Simulation summary

## rhombohedral K2Na6ThTe6 (R-3)
r2SCAN+rVV10 results
volume: 34 Å³ per atom

## V2Mo4N7 (P63mc)
r²SCAN results
volume: 9 Å³ per atom